Calculated properties

amorphous InGaZnO4, O atom (bonded to 1 In, 1 Ga and 3 Zn; 3.19 Å from the defect) at an O vacancy holding one H (charge +1; as H on metal; the missing O was bonded to 1 Ga and 3 Zn; nearest metals Zn at 1.8 Å, Zn at 1.9 Å, Zn at 2.6 Å, Ga at 3.0 Å and In at 3.4 Å) / HSE06 on r²SCAN geometries (remark: such values missed their lab check; a learned potential made the glass) / ¹⁷O quadrupolar coupling constant C_Q: -2.81 MHz
α-quartz silica (P3₂21, trigonal), Hg_Si center, net spin moment: 1 μB for charge +1, 0 μB for charge 0 / HISS (remark: it has rearranged away from the named sites; the same atoms are lower as another defect) / offset ΔQ of the potential energy curve minima for charge states +1 and 0: 3.32 amu^½ Å / maximum displacement of any atom between the q = +1 and q = 0 geometries: 0.21 Å